Calculated properties

Sc2GaAl3N6 (space group C2/m), C2/m order with 43% unlike pairs by PET-OMAD-S (machine-learned potential) -> energy relative to the C2/m order with 57% unlike pairs -20.93 meV/atom